DFT results

| formula | space group | system | functional | remark | result |
|---|---|---|---|---|---|
| gaseous Co(SiCl3)(CO)2⁺ | - | doublet, cation of: dicarbonyl(trichlorosilyl)cobalt | ωB97X-D3(BJ) | - | lowest Hirshfeld spin population on one carbonyl ligand -0.04; highest Hirshfeld spin population on one carbonyl ligand 0.00 |
| Bi on S's site in free-standing monolayer 1T-SnS2 | - | - | r²SCAN+rVV10 | such values missed their lab check | transition level above valence band (+1/0) 1.14 eV; transition level below conduction band (+1/0) 0.81 eV; transition level relative to the vacuum level (+1/0) -5.97 eV; transition level above valence band (0/-1) 1.41 eV; transition level below conduction band (0/-1) 0.55 eV; transition level relative to the vacuum level (0/-1) -5.71 eV |
| one added water molecule (whole or as two hydroxyls) in amorphous In-Zn oxide (In:Zn = 2:1) | - | at a site beside a void where it rests at charge 0 as two hydroxyls, with O bonded to Zn at 1.99 Å, In at 2.29 Å, In at 2.33 Å, and O bonded to Zn at 1.94 Å, Zn at 2.06 Å, In at 2.37 Å, Fermi level at the conduction band minimum, against water vapour | DD-PBE0 | a learned potential made the glass; not checked against measurements, and a related check on crystals missed; without dispersion; one site in one model; includes a lasting rearrangement of the glass | formation energy (charge 0) -1.00 eV |
| Ir35Al65 in amorphous form | - | melt-quenched | PBEsol | a learned potential made the glass | density 9.30 g/cm³ |
| polar dissociation of an isolated YCl2(NCO) molecule to YCl(NCO)⁺ and Cl⁻ by electron impact | - | - | r²SCAN-D4//ωB97X-D3(BJ) | not checked against measurements | thermochemical threshold energy at 0 K 8.13 eV |
| InGaZnO4 quenched into the amorphous state at 270 K ps⁻¹ | - | In atom (bonded to 6 O; 2.77 Å from the defect) at interstitial H (charge +1; as a hydroxyl; nearest metals Ga at 2.3 Å, Ga at 2.7 Å, Zn at 2.7 Å, In at 2.8 Å and Zn at 3.0 Å) | r²SCAN | such values missed their lab check, which had only other elements; a learned potential made the glass | quadrupole coupling C_Q of ¹¹⁵In -201 MHz; field-gradient asymmetry η 0.34 |
| CH3CH2SH on pristine RuAl(110) | - | coverage 1.00 per nm², intact | r²SCAN+rVV10 | this method missed its lab check; at best metastable, as a reacted form is lower in r2SCAN+rVV10 | adsorption energy (negative if bound) -1.85 eV |
| Si2 adsorbed at the Ni-terminated (100) face of δ-Ni2Si, with axes b < a < c | - | - | optB88-vdW//rev-vdW-DF2 | the same calculation in rev-vdW-DF2 missed its lab check | formation energy (against SiH4(g) and H2(g)) -1.07 eV |
| diamond cubic Si | Fd-3m | nitrogen–zinc complex (N_Si–Zn_Si), charge 0, spin 1/2, about Cs symmetry, nucleus: Zn with 3 Si at 2.39 to 2.48 Å and 1 N at 2.40 Å, part of the defect, 2.48 Å from the atom with the most spin | DD-PBE0 on HSE06 geometries | - | quadrupole coupling eQVzz/h of ⁶⁷Zn -30.2 MHz; net spin on the atom (in its Voronoi cell) 0.104 electrons |
| Zn replacing one Si atom in the outermost atomic layer of the Si-terminated (112) surface of tetragonal MoSi2 | - | - | r²SCAN+rVV10 on rescaled rev-vdW-DF2 geometries | the same calculation in rev-vdW-DF2 missed its lab check on pure metals | substitution energy (Zn taken from solid Zn, Si returned to solid Si) 0.15 eV; segregation energy (from the like site 4.4 Å deep, negative if this site is favored) -1.03 eV |
| VSi2 | P6222 | unsupported (0001) film with a thickness of 0.63 nm, made, 3 atomic layers | r²SCAN | magnetic here, unlike the bulk, perhaps spuriously | largest atomic magnetic moment 1.39 μB; lowest atomic magnetic moment (negative if opposed to the largest) -0.03 μB; net sum of the atomic magnetic moments (per 9-atom cell) 2.79 μB |
| clean Cu(111) | - | reaction [C2H3O2]* + Hf(NMe2)4 → NMe2* + [C2H3O2]Hf(NMe2)3* (Hf(NMe2)4 = tetrakis(dimethylamido)hafnium) at a full inhibitor layer of acetic acid (bound by AcOH → C2H3O2* + ½ H2; 6.7 per nm²), less one molecule per cell,, 1.48 nm² cell, gas at 10 Pa | transition-state theory on optB88-vdW//r²SCAN+rVV10 | not checked against measurements; from a constrained structure, not a true saddle; the product can fall back, so it assumes a further step that takes 1 s; the top may be a constrained point on the way into the layer; with estimated vibrations | log10 of the net rate per site in s⁻¹, ignoring competing reactions (150 °C) -8.4; log10 of the net rate per site in s⁻¹, ignoring competing reactions (250 °C) -10.3; log10 of the net rate per site in s⁻¹, ignoring competing reactions (350 °C) -11.6 |
| the gas-phase dissociation MoO2Cl(NH2)⁺ → MoO2(NH2) + Cl⁺ | - | - | ωB97M-V//ωB97X-D3(BJ) | not checked against measurements | dissociation energy at 0 K 6.82 eV |
| amorphous SiO2 with 4.1 Si-CH3 per nm² | - | etch step (*O)3Si(CH3) + HF(g) → (*O)3SiF + CH4(g) (HF replacing CH3), at a site where one Si atom starts bonded to O at 1.62, O at 1.64, O at 1.67, C at 1.85 Å, 1.45 nm² cell | ωB97M-V//r²SCAN+rVV10 | r2SCAN+rVV10 missed its lab check on barriers; may include the release of crowding strain; one patch of a glass that a learned potential made; one site of one small amorphous model | activation barrier (from the adsorbed state) 1.93 eV; transition-state energy (relative to the separated reactants) 1.53 eV; reverse barrier (from the adsorbed products) 3.37 eV |
| the aqueous oxidation of the Si-Si bond of Si(OH)2-Si on an edge of a ten-atom cage cut from silicon and capped with H, as on a (100) face (a cluster model of silicon) by HO2⁻ | - | 3 further explicit waters, etchant at 1 mol/L, multistep oxidation | ωB97M-V/SMD//B3LYP-D4 | this method missed its lab check | electronic energy of the reactant complex relative to the separated reactants -87.9 kJ/mol; electronic energy of the first transition state relative to the separated reactants (Si-O forms) -52.7 kJ/mol; electronic energy of the intermediate relative to the separated reactants (adduct) -82.3 kJ/mol; electronic energy of the second transition state relative to the separated reactants (Si-O forms, Si-Si breaks, O-O breaks and H transfer) -62.4 kJ/mol; electronic energy of the product complex relative to the separated reactants -595.8 kJ/mol |
| solid Rh(C15H27Si)(C6H10) (C15H27Si has SMILES Cc1c(C)c([Si](C)(C)C(C)(C)C)[c-](C)c1C, C6H10 has SMILES C=C(C)C(=C)C) | - | molecular crystal, space group P-1, 2 formula units per primitive cell | rev-vdW-DF2 | - | mean Rh-C bond length 2.180 Å; shortest intermolecular C-H contact 2.64 Å; shortest intermolecular H-H contact 2.17 Å; shortest intermolecular C-C contact 3.63 Å |
| V_O at the 180° (100) domain wall in orthorhombic Pca2_1 ZrO2 | - | with the tetragonal pattern reversed and the polar layers in register, charge +2, defect at (0.25, 0.25, 0.25) of the non-polar parent's cell, 4-fold O site, one defect per 51 Å² of wall | PBEsol on r²SCAN+rVV10 geometries | not checked against measurements; the wall slides freely from some places; uncorrected for its images' field, which can attract the wall | binding energy to the wall (positive if they attract) 0.311 eV |
| Cu2O(100) with 5.6 bridging OH per 100 Å² (model for the native oxide on copper) | - | reaction O-H* + SiMe3(NMe2) → O-SiMe3* + HNMe2 (SiMe3(NMe2) = (dimethylamino)trimethylsilane), 1.43 nm² cell, gas at 10 Pa | transition-state theory on optB88-vdW//r²SCAN+rVV10 | r2SCAN+rVV10 missed its lab check on sticking probabilities | log10 of the net rate per site in s⁻¹, ignoring competing reactions (150 °C) 0.3; log10 of the net rate per site in s⁻¹, ignoring competing reactions (250 °C) -0.1; log10 of the net rate per site in s⁻¹, ignoring competing reactions (350 °C) -0.4; log10 of the net rate per site in s⁻¹, ignoring competing reactions (450 °C) -0.5 |
| Ti | P63/mmc | in shear on (0001) along [1-100], other stresses relaxed | PBEsol | the same calculation in r2SCAN missed its lab check; in r2SCAN the structure is unstable, or nearly so, even before it's strained; sensitive to the electronic smearing; earlier instabilities weren't tested | ideal shear strength (first peak of the true stress) 5.23 GPa |
| wurtzite GaN | P63mc | lithium–oxygen complex (Li_Ga–O_N), in its lowest form at each charge | r²SCAN | not checked against measurements | lowest principal value of the elastic dipole (positive if it expands the crystal) (charge 0) -2.8 eV; middle principal value of the elastic dipole (positive if it expands the crystal) (charge 0) 2.6 eV; highest principal value of the elastic dipole (positive if it expands the crystal) (charge 0) 3.0 eV |
| gas-phase reaction cyclo[C(CH2CH3)CH2CH2CH2CH2CH] → cyclo[C(CHCH2)CH2CH2CH2CH2CH] + H2 | - | - | r²SCAN+rVV10//PBE0-D3(BJ) | not checked against measurements | reaction enthalpy at 298 K 112.2 kJ/mol |
| the reaction MoCp(CO)2(NO)* → Mo(CO)2(NO)* + (Cp)* on Mo(321) | - | - | optB88-vdW//rev-vdW-DF2 | the same calculation in rev-vdW-DF2 missed its lab check; it probably has a faster way to split; only an estimate, as no saddle converged; further bonds break past the saddle | activation barrier from the adsorbed reactant 1.35 eV; energy of the transition state relative to the gas-phase reactant -4.72 eV |
| H-free amorphous silicon oxycarbide with 9 at.% C (Si42C10O64 model) | - | one CO molecule, at one cell's bottleneck, in a ring of 9 Si and 9 O atoms, centred 2.43 Å from the nearest atom of the undisturbed glass, closest contact C to O 2.55 Å | transition-state theory on r²SCAN+rVV10 | not checked against measurements; the glass is a bond-switching model; for the intact gas, which may also react with the glass; uncertain by an order of magnitude or more; a real film may be far more permeable | log10 of the permeability in mol/(m s Pa) (that cell's, dilute gas, 25 °C) -19.6; log10 of the permeability in mol/(m s Pa) (that cell's, dilute gas, 200 °C) -18.0; log10 of the permeability in mol/(m s Pa) (that cell's, dilute gas, 400 °C) -17.2; log10 of the permeability in mol/(m s Pa) (that cell's, dilute gas, 900 °C) -16.2 |
| (0001)-oriented β-Si3N4 with 6.0 NH2 and 6.0 NH surface species per nm² | - | band of the twist of CH2 bonded to C and Si (mixed with the rock of CH3 bonded to C; the lower in wavenumber of 2 such; one mode per cell) at the reacting site after the step N-H* + Si(nPr)Cl3 → N-Si(nPr)Cl2* + HCl, 1.5 nm² cell | PBEsol | not checked against measurements; the product may have lower forms | infrared intensity (per cell, field normal to the surface) 3.6 km/mol |
| amorphous indium hafnium zinc oxide with In:Hf:Zn = 3:1:2 | - | - | r²SCAN | a learned potential made the glass; not checked against measurements; sensitive to soft modes | ionic part of the static dielectric constant 13.2 |
| wz-AlN with a cation-site B concentration of 25% | - | stress-free, one quasi-random Al36B12N48 cell, uniform polarization reversal through the layered hexagonal structure | r²SCAN+rVV10 | this method missed its lab check; real films switch at far lower fields | intrinsic coercive field from the path's steepest slope (forward) 29.7 MV/cm; intrinsic coercive field from the path's steepest slope (backward) 32.5 MV/cm |
| gas-phase dissociative electron attachment e⁻ + SiCl2(NEtMe) → SiCl(NEtMe)⁻ + Cl | - | - | PBE0-D3(BJ)//ωB97X-D3(BJ) | not checked against measurements | thermochemical threshold energy at 0 K 2.51 eV |
| isolated neutral Br–Os atom pair | - | lowest electronic state found, relative to the separate atoms | scalar-relativistic CCSD(T) | not checked against measurements; lacks spin-orbit coupling, which matters here | interaction energy (1.8 Å apart) 2.100 eV; interaction energy (2 Å apart) -1.509 eV; interaction energy (2.2 Å apart) -2.594 eV |
| Sn-doped 4H-SiC (P6₃mc, 1.56% of Si sites substituted, 7.6×10²⁰ cm⁻³) | - | periodic array of neutral dopants, site beside 4 C (hexagonal), at the undoped r2SCAN lattice, site symmetry 3m, no spin-orbit coupling | HSE06 on r²SCAN geometries | not checked against measurements; another form is close in energy, and other methods may prefer it | number of free carriers per dopant in the host's bands 0.00; calculated gap between the doped cell's filled and empty bands (at the sampled k-points) 3.116 eV |
| gaseous Mg(CF3)2 | - | name: bis(trifluoromethyl)magnesium | B2GP-PLYP-D3(BJ)//ωB97X-D3(BJ) | not checked against measurements | vertical ionization energy 10.63 eV; adiabatic ionization energy (the cation is rearranged) 9.32 eV; vertical electron affinity 0.37 eV; adiabatic electron affinity 1.40 eV; anion vertical detachment energy 2.15 eV |
| dissociation of an isolated BiF5 molecule into BiF4 and F⁻ upon capture of a free electron | - | - | r²SCAN-D4//ωB97X-D3(BJ) | not checked against measurements | thermochemical threshold energy at 0 K -0.76 eV |
| Co(CO)2 + Br channel of gas-phase CoBr(CO)2 dissociation | - | - | r²SCAN-D4//ωB97X-D3(BJ) | not checked against measurements; the double hybrid and the other functionals disagree | bond dissociation energy at 0 K 3.37 eV |